Q: What does rev-vdW-DF2 give for SiH-covered Ru(10-11) (surface cell area 0.93 nm²)?
A: The work function at a coverage of 8.6 per nm² is 4.75 eV, the average Bader charge per adsorbate at a coverage of 8.6 nm⁻² is 0.44 e, the work function at a coverage of 9.7 per nm² is 4.55 eV, the average Bader charge per adsorbate at a coverage of 9.7 nm⁻² is 0.47 e, the work function at a coverage of 11.9 per nm² is 4.26 eV and the average Bader charge per adsorbate at a coverage of 11.9 nm⁻² is 0.49 e.

Q: What does rev-vdW-DF2 give for Mo(111) with an adlayer of C atoms (surface cell area 1.2 nm²) (remark: the surface itself rearranges)?
A: The work function at a coverage of 5.8 per nm² is 4.44 eV, the average Bader charge per adsorbate at a coverage of 5.8 nm⁻² is -1.27 e, the work function at a coverage of 7.5 per nm² is 4.58 eV, the average Bader charge per adsorbate at a coverage of 7.5 nm⁻² is -1.24 e, the work function at a coverage of 8.3 per nm² is 4.49 eV and the average Bader charge per adsorbate at a coverage of 8.3 nm⁻² is -1.25 e.